Task: estimate the LAK + Landauer transport result for the Σ9 (114)[1-10] symmetric tilt grain boundary in rock-salt TiN (remark: the same calculation in r2SCAN missed its lab check on pure metals' clean boundaries).
Answer: specific resistance 2.19 fΩ m², mean electron reflection probability 72.5 % and Landauer conductance per area 0.3314 ×10¹⁵ S/m²

Task: estimate the PBEsol+SOC + Landauer transport result for the asymmetric 27.8° grain boundary (2 -8 7)/(-10 4 1) (Σ13) in bcc W (remark: the same calculation in r2SCAN missed its lab check).
Answer: specific resistance 1.63 fΩ m², mean electron reflection probability (incident from the (2 -8 7) grain) 54.9 %, mean electron reflection probability (incident from the (-10 4 1) grain) 56.8 % and Landauer conductance per area 0.3436 ×10¹⁵ S/m²

Task: estimate the PBEsol+SOC + Landauer transport result for the rock-salt TaN(111)–fcc Ir(111) boundary where TaN ends in a plane of Ta atoms (bottom-up sequence, lattice matching 3:4 (surface cells), largest strain 0.5%, in-plane rotation of close-packed rows 30° per successive crystal) (remark: the same calculation in r2SCAN missed its lab check on sharp joins of pure metals; an idealized interface).
Answer: specific resistance 0.971 fΩ m², mean electron reflection probability (incident from the lower TaN) 59.4 %, mean electron reflection probability (incident from the upper Ir) 65.1 % and Landauer conductance per area 0.6412 ×10¹⁵ S/m²

Q: What does LAK + Landauer transport give for the fcc Cu(111) / one sheet of graphene / hcp Ru(0001) junction (listed from the bottom up, matched at 16:16:13 surface cells, strained by up to 1.8%, each crystal's close-packed rows turned from the last one's by 0° then 14°, taking the sheet's zigzag rows) (remark: the same calculation in r2SCAN missed its lab check on sharp joins of pure metals; an idealized interface)?
A: The specific resistance is 4.45 fΩ m², the mean electron reflection probability (incident from the lower Cu) is 82.9 %, the mean electron reflection probability (incident from the upper Ru) is 88.5 % and the Landauer conductance per area is 0.1925 ×10¹⁵ S/m².

Task: estimate the r²SCAN + Landauer transport result for TiSi2 (C54) (311) twin boundary (with c the longest axis and a the shortest) (remark: this method missed its lab check on pure metals' clean boundaries).
Answer: specific resistance 1.80 fΩ m², mean electron reflection probability 54.5 % and Landauer conductance per area 0.3020 ×10¹⁵ S/m²

Task: estimate the PBEsol + Landauer transport result for fcc Cu(111) / ≈10 Å melt-quenched a-W2B / fcc Cu(111) (lowest-E of 3 small samples, bottom → top, close-packed rows ∥, leads aligned) (remark: the same calculation in r2SCAN missed its lab check on sharp joins of pure metals; a learned potential made the glass; the film has reacted with the leads).
Answer: specific resistance 2.19 fΩ m², mean electron reflection probability 70.9 % and Landauer conductance per area 0.3242 ×10¹⁵ S/m²

Q: What does LAK + Landauer transport give for the Σ3 (11-1)/(-1-15)[1-10] asymmetric tilt grain boundary in fcc Al (remark: the same calculation in r2SCAN missed its lab check)?
A: The specific resistance is 0.243 fΩ m², the mean electron reflection probability (incident from the (11-1) grain) is 23.6 %, the mean electron reflection probability (incident from the (-1-15) grain) is 27.0 % and the Landauer conductance per area is 1.043 ×10¹⁵ S/m².

Q: What does r²SCAN + Landauer transport give for the a fault with a vector of about [0.43 -0.36 0.5], which began as the Al-rich antiphase boundary on (2 1 0) with displacement vector 1/2[1 -1 1] in CsCl-type IrAl (remark: this method missed its lab check on pure metals' clean boundaries; it slid to another displacement vector as it relaxed)?
A: The specific resistance is 4.61 fΩ m², the mean electron reflection probability is 59.0 % and the Landauer conductance per area is 0.1280 ×10¹⁵ S/m².

Q: What does PBEsol + Landauer transport give for the fcc Ir(111)/N-terminated NaCl-type TiN(111) (11 atomic layers)/fcc Ir(111) stack (layers named in order from the bottom, domain matching 16:13:16 in surface cells, strain within 0.5%, close-packed rows offset in azimuth by 14° then 14° relative to the preceding layer, two leads crystallographically aligned) (remark: the same calculation in r2SCAN missed its lab check on sharp joins of pure metals; an idealized interface; a lower structure may exist)?
A: The specific resistance is 2.39 fΩ m², the mean electron reflection probability is 81.9 % and the Landauer conductance per area is 0.3434 ×10¹⁵ S/m².

Q: What does r²SCAN + Landauer transport give for the Σ13 (0001) twist grain boundary in hcp Ru (remark: this method missed its lab check)?
A: The specific resistance is 0.611 fΩ m², the mean electron reflection probability is 50.8 % and the Landauer conductance per area is 0.8306 ×10¹⁵ S/m².

Q: What does r²SCAN + Landauer transport give for the Si-terminated fluorite CoSi2(111)/F/Si-terminated fluorite CoSi2(111) junction with 8.2 F atoms/nm² (from bottom to top, no twist between close-packed directions, aligned leads) (remark: this method missed its lab check on sharp joins of pure metals; an idealized interface; a lower structure may exist)?
A: The specific resistance is 5.94 fΩ m², the mean electron reflection probability is 83.1 % and the Landauer conductance per area is 0.1399 ×10¹⁵ S/m².

Q: What does PBEsol + Landauer transport give for the Σ7 (111) twist grain boundary in fcc Rh (remark: the same calculation in r2SCAN missed its lab check)?
A: The specific resistance is 0.263 fΩ m², the mean electron reflection probability is 36.6 % and the Landauer conductance per area is 1.394 ×10¹⁵ S/m².

Q: What does PBEsol + Landauer transport give for the Σ35 (513)[11-2] symmetric tilt grain boundary in rock-salt HfN (remark: the same calculation in r2SCAN missed its lab check on pure metals' clean boundaries)?
A: The specific resistance is 0.955 fΩ m², the mean electron reflection probability is 52.4 % and the Landauer conductance per area is 0.5483 ×10¹⁵ S/m².

Q: What does r²SCAN + Landauer transport give for the hcp Ru(0001) / L12 Al3Sc(111) junction (bottom-up sequence, lattice matching 13:3 (surface cells), largest strain 1.3%, in-plane rotation of close-packed rows 16° per successive crystal) (remark: this method missed its lab check on sharp joins of pure metals; an idealized interface)?
A: The specific resistance is 1.52 fΩ m², the mean electron reflection probability (incident from the lower Ru) is 78.1 %, the mean electron reflection probability (incident from the upper Al3Sc) is 33.0 % and the Landauer conductance per area is 0.3658 ×10¹⁵ S/m².

Q: What does r²SCAN + Landauer transport give for the Si-terminated fluorite NiSi2(111) / 7 atomic planes of Ta-terminated rock-salt TaN(111) / Si-terminated fluorite NiSi2(111) junction (layers named in order from the bottom, domain matching 3:4:3 in surface cells, strain within 3%, close-packed rows offset in azimuth by 30° then 30° relative to the preceding layer, two leads crystallographically aligned) (remark: this method missed its lab check on sharp joins of pure metals; an idealized interface)?
A: The specific resistance is 5.10 fΩ m², the mean electron reflection probability is 77.3 % and the Landauer conductance per area is 0.1515 ×10¹⁵ S/m².

Task: estimate the r²SCAN + Landauer transport result for the Σ25 (534)[11-2] symmetric tilt grain boundary in fcc Ir (remark: this method missed its lab check; may not be converged).
Answer: specific resistance 0.587 fΩ m², mean electron reflection probability 53.2 % and Landauer conductance per area 0.9064 ×10¹⁵ S/m²

Task: estimate the r²SCAN + Landauer transport result for an interlayer of fluorine (7.3 atoms/nm²) sandwiched between two (001) surfaces of C49-type ZrSi2 (from bottom to top, no twist between close-packed directions) (remark: this method missed its lab check on sharp joins of pure metals; an idealized interface; may not be converged; a lower structure may exist).
Answer: specific resistance 9.99 fΩ m², mean electron reflection probability 78.8 % and Landauer conductance per area 0.07882 ×10¹⁵ S/m²

Q: What does PBEsol + Landauer transport give for the L12 Al3Sc(111) / 11.5 F atoms per nm² / L12 Al3Sc(111) junction (listed from the bottom up, close-packed rows parallel, the two leads twinned) (remark: the same calculation in r2SCAN missed its lab check on sharp joins of pure metals; an idealized interface; a lower structure may exist)?
A: The specific resistance is 3.43 fΩ m², the mean electron reflection probability is 65.0 % and the Landauer conductance per area is 0.1896 ×10¹⁵ S/m².

Task: estimate the PBEsol + Landauer transport result for the CsCl-type RhAl(110) / one sheet of graphene / CsCl-type RhAl(110) junction (listed from the bottom up, matched at 5:12:5 surface cells, strained by up to 0.6%, each crystal's close-packed rows turned from the last one's by 5° then 5°, taking the sheet's zigzag rows) (remark: the same calculation in r2SCAN missed its lab check on sharp joins of pure metals; an idealized interface).
Answer: specific resistance 83.0 fΩ m², mean electron reflection probability 97.3 % and Landauer conductance per area 0.01173 ×10¹⁵ S/m²

Task: estimate the LAK + Landauer transport result for the Σ39 (111) twist grain boundary in fcc Cu (remark: the same calculation in r2SCAN missed its lab check).
Answer: specific resistance 0.116 fΩ m², mean electron reflection probability 11.5 % and Landauer conductance per area 0.9865 ×10¹⁵ S/m²

Q: What does PBEsol + Landauer transport give for the fcc Rh(111) / Pd3Si-terminated Fe2P-type Pd2Si(0001) junction (bottom-up sequence, lattice matching 16:3 (surface cells), largest strain 2.1%, in-plane rotation of close-packed rows 21° per successive crystal) (remark: the same calculation in r2SCAN missed its lab check on sharp joins of pure metals; an idealized interface; may not be converged; a lower structure may exist)?
A: The specific resistance is 2.60 fΩ m², the mean electron reflection probability (incident from the lower Rh) is 88.0 %, the mean electron reflection probability (incident from the upper Pd2Si) is 45.7 % and the Landauer conductance per area is 0.2575 ×10¹⁵ S/m².

Q: What does r²SCAN + Landauer transport give for the bcc-Mo(110)/B20-PdAl(001) heterointerface (bottom-up sequence, lattice matching 20:6 (surface cells), largest strain 0.9%, in-plane rotation of close-packed rows 5° per successive crystal) (remark: this method missed its lab check on sharp joins of pure metals; an idealized interface)?
A: The specific resistance is 3.25 fΩ m², the mean electron reflection probability (incident from the lower Mo) is 82.3 %, the mean electron reflection probability (incident from the upper PdAl) is 48.6 % and the Landauer conductance per area is 0.2011 ×10¹⁵ S/m².

Task: estimate the PBEsol+SOC + Landauer transport result for the bcc–hcp heterophase boundary joining Ta(110) to Ru(0001) (energetically preferred of 3 small samples, layers given bottom to top with 9 and 11 surface cells, strained no more than 0.1%, upper close-packed rows at 5° to the lower, approx. 25% of atoms randomly exchanged between the two atomic layers at the interface) (remark: the same calculation in r2SCAN missed its lab check on sharp joins of pure metals; the mixing is imposed, and needn't be stable).
Answer: specific resistance 0.831 fΩ m², mean electron reflection probability (incident from the lower Ta) 59.7 %, mean electron reflection probability (incident from the upper Ru) 57.6 % and Landauer conductance per area 0.7053 ×10¹⁵ S/m²

Task: estimate the r²SCAN + Landauer transport result for MnP-structured NiSi(010) on both sides of 7 N atoms per square nanometre (from bottom to top, no twist between close-packed directions) (remark: this method missed its lab check on sharp joins of pure metals; an idealized interface).
Answer: specific resistance 2.37 fΩ m², mean electron reflection probability 56.9 % and Landauer conductance per area 0.2401 ×10¹⁵ S/m²

Q: What does r²SCAN + Landauer transport give for the CsCl-type NiAl(110) / one sheet of h-BN / CsCl-type NiAl(110) junction (listed from the bottom up, matched at 9:20:9 surface cells, strained by up to 1.6%, each crystal's close-packed rows turned from the last one's by 14° then 14°, taking the sheet's zigzag rows) (remark: this method missed its lab check on sharp joins of pure metals; an idealized interface; a lower structure may exist)?
A: The specific resistance is 32.5 fΩ m², the mean electron reflection probability is 97.1 % and the Landauer conductance per area is 0.02983 ×10¹⁵ S/m².

Task: estimate the PBEsol + Landauer transport result for the Σ5 (210)[001] symmetric tilt grain boundary in rock-salt TaC (remark: the same calculation in r2SCAN missed its lab check on pure metals' clean boundaries).
Answer: specific resistance 2.20 fΩ m², mean electron reflection probability 69.6 % and Landauer conductance per area 0.3170 ×10¹⁵ S/m²

Q: What does PBEsol + Landauer transport give for the Al-terminated θ-CuAl2(110) / 4 atomic planes of bcc Ta(110) / Al-terminated θ-CuAl2(110) junction (films in order from the bottom, supercell of 4/10/4 surface cells, strained ≤ 1.8% to match, close-packed rows of each film at 3° then 3° to those of the film below) (remark: the same calculation in r2SCAN missed its lab check on sharp joins of pure metals; an idealized interface; a layer is distorted or partly rebuilt; may not be converged; a lower structure may exist)?
A: The specific resistance is 1.93 fΩ m², the mean electron reflection probability is 64.0 % and the Landauer conductance per area is 0.3307 ×10¹⁵ S/m².

Task: estimate the PBEsol + Landauer transport result for the metal-to-metal interface of bcc Mo(110) with an interfacial O dose of 3.6 × 10¹⁴ at/cm² (from bottom to top, no twist between close-packed directions) (remark: the same calculation in r2SCAN missed its lab check on sharp joins of pure metals; an idealized interface).
Answer: specific resistance 0.357 fΩ m², mean electron reflection probability 29.9 % and Landauer conductance per area 0.8372 ×10¹⁵ S/m²

Task: estimate the PBEsol+SOC + Landauer transport result for the fcc Au Σ9[1-10](111)/(-1-15) ATGB (remark: the same calculation in r2SCAN missed its lab check).
Answer: specific resistance 0.296 fΩ m², mean electron reflection probability (incident from the (111) grain) 18.5 %, mean electron reflection probability (incident from the (-1-15) grain) 22.0 % and Landauer conductance per area 0.6843 ×10¹⁵ S/m²

Q: What does PBEsol + Landauer transport give for the CsCl-type RhAl(110) / about 10 Å of melt-quenched TaN / CsCl-type RhAl(110) junction (the lowest in energy of 3 small samples, listed from the bottom up, close-packed rows parallel) (remark: the same calculation in r2SCAN missed its lab check on sharp joins of pure metals; a learned potential made the glass)?
A: The specific resistance is 9.49 fΩ m², the mean electron reflection probability is 80.1 % and the Landauer conductance per area is 0.08440 ×10¹⁵ S/m².

Task: estimate the r²SCAN + Landauer transport result for the Al-rich antiphase boundary on (1 1 1) with displacement vector 1/2[1 -1 1] in CsCl-type NiAl (remark: this method missed its lab check on pure metals' clean boundaries).
Answer: specific resistance 0.277 fΩ m², mean electron reflection probability 23.0 % and Landauer conductance per area 0.8309 ×10¹⁵ S/m²

Q: What does LAK + Landauer transport give for the Σ17 (223)[1-10] symmetric tilt grain boundary in rock-salt ZrN (remark: the same calculation in r2SCAN missed its lab check on pure metals' clean boundaries)?
A: The specific resistance is 3.16 fΩ m², the mean electron reflection probability is 78.5 % and the Landauer conductance per area is 0.2481 ×10¹⁵ S/m².